Simulation summary

LaSb2FeO6 in R3, at 7.5 GPa
functional: DFT (PBE)
net magnetic moment: 0.5 μB per atom

CsBrF in I4/mmm
functional: SevenNet-l3i5 (machine-learned potential)
formation energy: -1.9 eV per atom